Computed values

r²SCAN shifted to the HSE06 gap+SOC gives Fr2GaF5 (P4/mmm) an onset of direct absorption at 1 per μm of 7.10 eV, a calculated onset above band gap of 0.05 eV, an onset of direct absorption at 10 per μm of 8.89 eV, a direct absorption at 589 nm of 0.00 per μm and an efficiency of an ideal solar cell 0.5 μm thick by direct absorption of 0.0 %.
r²SCAN shifted to the HSE06 gap predicts that GaDy4SbS9 (#41) (remark: 4f levels left out) has an onset of direct absorption at 1 per μm of 3.20 eV, a calculated onset above band gap of 0.06 eV, an onset of direct absorption at 10 per μm of 3.38 eV, a direct absorption at 589 nm of 0.00 per μm and an efficiency of an ideal solar cell 0.5 μm thick by direct absorption of 2.8 %.
r²SCAN+U shifted to the HSE06 gap gives hübnerite (manganese tungsten oxide) an onset of direct absorption at 1 per μm of 3.48 eV, a calculated onset above band gap of 0.12 eV, an onset of direct absorption at 10 per μm of 3.61 eV, a direct absorption at 589 nm of 0.00 per μm and an efficiency of an ideal solar cell 0.5 μm thick by direct absorption of 1.3 %.
r²SCAN+rVV10 shifted to the HSE06 gap gives C11H11N3O (#2) an onset of direct absorption at 1 per μm of 4.64 eV, a calculated onset above band gap of 0.08 eV, an onset of direct absorption at 10 per μm of 4.92 eV, a direct absorption at 589 nm of 0.00 per μm and an efficiency of an ideal solar cell 0.5 μm thick by direct absorption of 0.0 %.
r²SCAN+rVV10 shifted to the HSE06 gap predicts that HgCs2Cl2F2 (#139) has an onset of direct absorption at 1 per μm of 4.88 eV, a calculated onset above band gap of 1.17 eV, an onset of direct absorption at 10 per μm of 5.02 eV, a direct absorption at 589 nm of 0.00 per μm and an efficiency of an ideal solar cell 0.5 μm thick by direct absorption of 0.0 %.
r²SCAN+rVV10 shifted to the HSE06 gap gives C5H6S4 (#15) an onset of direct absorption at 1 per μm of 3.01 eV, a calculated onset above band gap of 0.03 eV, an onset of direct absorption at 10 per μm of 3.03 eV, a direct absorption at 589 nm of 0.00 per μm and an efficiency of an ideal solar cell 0.5 μm thick by direct absorption of 4.5 %.
r²SCAN shifted to the HSE06 gap predicts that AlScMgO4 (#74) has an onset of direct absorption at 1 per μm of 6.16 eV, a calculated onset above band gap of 0.59 eV, an onset of direct absorption at 10 per μm of 6.82 eV, a direct absorption at 589 nm of 0.00 per μm and an efficiency of an ideal solar cell 0.5 μm thick by direct absorption of 0.0 %.
r²SCAN+rVV10 shifted to the HSE06 gap predicts that In2LaNaBr6 (#146) has an onset of direct absorption at 1 per μm of 4.09 eV, a calculated onset above band gap of 0.03 eV, an onset of direct absorption at 10 per μm of 4.27 eV, a direct absorption at 589 nm of 0.00 per μm and an efficiency of an ideal solar cell 0.5 μm thick by direct absorption of 0.0 %.
r²SCAN+rVV10 shifted to the HSE06 gap gives C15H21N2P (#2) an onset of direct absorption at 1 per μm of 4.38 eV, a calculated onset above band gap of 0.02 eV, an onset of direct absorption at 10 per μm of 4.46 eV, a direct absorption at 589 nm of 0.00 per μm and an efficiency of an ideal solar cell 0.5 μm thick by direct absorption of 0.0 %.
r²SCAN shifted to the HSE06 gap predicts that InNaP2O7 (#5) has an onset of direct absorption at 1 per μm of 6.47 eV, a calculated onset above band gap of 0.60 eV, an onset of direct absorption at 10 per μm of 7.26 eV, a direct absorption at 589 nm of 0.00 per μm and an efficiency of an ideal solar cell 0.5 μm thick by direct absorption of 0.0 %.
r²SCAN shifted to the HSE06 gap predicts that Ca3Tm2UN6 (C2/m) (remark: 4f levels left out) has an onset of direct absorption at 1 per μm of 2.86 eV, a calculated onset above band gap of 0.06 eV, an onset of direct absorption at 10 per μm of 3.04 eV, a direct absorption at 589 nm of 0.00 per μm and an efficiency of an ideal solar cell 0.5 μm thick by direct absorption of 6.0 %.
r²SCAN+rVV10 shifted to the HSE06 gap gives FrLiMgS2 (I-4m2) an onset of direct absorption at 1 per μm of 4.29 eV, a calculated onset above band gap of 0.06 eV, an onset of direct absorption at 10 per μm of 5.32 eV, a direct absorption at 589 nm of 0.00 per μm and an efficiency of an ideal solar cell 0.5 μm thick by direct absorption of 0.0 %.
r²SCAN+rVV10 shifted to the HSE06 gap predicts that Ga2Rb2P2S9 (#31) has an onset of direct absorption at 1 per μm of 4.00 eV, a calculated onset above band gap of 0.34 eV, an onset of direct absorption at 10 per μm of 4.36 eV, a direct absorption at 589 nm of 0.00 per μm and an efficiency of an ideal solar cell 0.5 μm thick by direct absorption of 0.2 %.
r²SCAN+rVV10 shifted to the HSE06 gap predicts that Rb3HS (#2) has an onset of direct absorption at 1 per μm of 3.87 eV, a calculated onset above band gap of 0.16 eV, an onset of direct absorption at 10 per μm of 4.02 eV, a direct absorption at 589 nm of 0.00 per μm and an efficiency of an ideal solar cell 0.5 μm thick by direct absorption of 0.1 %.
r²SCAN+rVV10 shifted to the HSE06 gap predicts that CaHgGa2Cl8 (R-3) has an onset of direct absorption at 1 per μm of 3.51 eV, a calculated onset above band gap of 0.14 eV, an onset of direct absorption at 10 per μm of 5.76 eV, a direct absorption at 589 nm of 0.00 per μm and an efficiency of an ideal solar cell 0.5 μm thick by direct absorption of 0.9 %.
r²SCAN+rVV10 shifted to the HSE06 gap gives NaICl4 (sodium tetrachloroiodate) (#15) an onset of direct absorption at 1 per μm of 3.53 eV, a calculated onset above band gap of 0.15 eV, an onset of direct absorption at 10 per μm of 4.29 eV, a direct absorption at 589 nm of 0.00 per μm and an efficiency of an ideal solar cell 0.5 μm thick by direct absorption of 1.2 %.